First-principles data

Calculations on Cl in place of Al at the Σ = 3 (112) symmetric tilt grain boundary (tilt axis [11̄0]) in L1_2 Al₃Sc (replacing Al at the most open boundary site, coverage of one solute atom per 1.64 nm²) with r2SCAN meta-GGA (remark: not checked against measurements) yield an impurity segregation energy with respect to a substitutional lattice site in bulk Al₃Sc (negative if bound) of -1.27 eV.
With r2SCAN meta-GGA, we obtain for S-for-Al substitution at the coincidence-site-lattice interface of Al₃Sc(111) with O-terminated α-quartz SiO₂(0001) (substitutional solute on the Al sublattice at 1.3 Å from the interfacial plane, 0.87 nm² per solute, 3:4 supercell matching, rotation 30°, in-plane strain in SiO₂ of 1.7% and 1.7%) (remark: not checked against measurements; an idealized interface, with no sites tried inside the SiO2; the partner has distorted; a lower structure may exist; the solute relaxes over 1 Å off that site) an impurity segregation energy with respect to a substitutional lattice site in bulk Al₃Sc (negative if bound) of -2.17 eV.
With r2SCAN meta-GGA, we obtain for Cl substituting for Al at the metastable form of the coincidence interface of Al3Sc(111) with N-terminated wurtzite AlN(000-1) (most compressed Al site substituted (one solute per 1.16 nm²), 4:13 commensurate cells, misorientation 13.9°, AlN strains 3.2% and 3.2%) (remark: not checked against measurements; an idealized interface, with no sites tried inside the AlN; the clean interface may be only metastable) an impurity segregation energy with respect to a substitutional lattice site in bulk Al₃Sc (negative if bound) of -1.61 eV.
Calculations on S replacing Sc at the coincidence interface between Al₃Sc(111) and Ti(0001) (substituted for Sc at a distance of 0.5 Å from the interface, solute areal density 1/(0.87 nm²), lattice-matched with 1:4 surface cells at a relative rotation of 0°, Ti lattice strained -1.6% and -1.6%) with r2SCAN meta-GGA (remark: not checked against measurements; an idealized interface, with no sites tried inside the Ti) yield an impurity segregation energy with respect to a substitutional lattice site in bulk Al₃Sc (negative if bound) of -2.55 eV.
With r2SCAN meta-GGA, we obtain for substitutional Cu on Al sites at the Al₃Sc(111)/TiN(111) interface (N-terminated TiN) (area per solute 0.87 nm², supercell with 1:4 surface cells, rotation angle 0°, in-plane strains in TiN of -3.4% and -3.4%) (remark: not checked against measurements; an idealized interface, with no sites tried inside the TiN) an E_seg,min (from a substitutional site in bulk Al₃Sc, negative if bound) of 0.08 eV.
Calculations on Cl in place of Sc at the Al₃Sc(111) / TaN(0001) (WC-type, Ta-terminated) coincidence interface (area per solute 0.87 nm², supercell with 1:4 surface cells, rotation angle 0°, in-plane strains in TaN of -1.6% and -1.6%) with DFT (PBEsol) (remark: not checked against measurements; an idealized interface, with no sites tried inside the TaN) yield an E_seg,min (from a substitutional site in bulk Al₃Sc, negative if bound) of -0.95 eV.
With r2SCAN+rVV10, we obtain for Cl substituting for Al at the coincidence interface of Al3Sc(111) with two sheets of graphene (substituting on the most open Al site, one solute atom per 0.87 nm², matched at 3:16 surface cells, rotated by 30°, graphene strained by 1.8% and 1.8%) (remark: not checked against measurements; an idealized interface, with no sites tried inside the graphene; the solute relaxes over 1 Å off that site) an impurity segregation energy with respect to a substitutional lattice site in bulk Al₃Sc (negative if bound) of -2.58 eV.
Calculations on S replacing Al at the coincidence interface between Al₃Sc(111) and Ru(0001) (substituting on the most compressed Al site, one solute atom per 0.87 nm², matched at 3:13 surface cells, rotated by 16.1°, Ru strained by 2.7% and 2.7%) with r2SCAN meta-GGA (remark: not checked against measurements; an idealized interface, with no sites tried inside the Ru; the two sides sheared, so it depends on the coverage; the solute relaxes over 1 Å off that site) yield an impurity segregation energy with respect to a substitutional lattice site in bulk Al₃Sc (negative if bound) of -0.28 eV.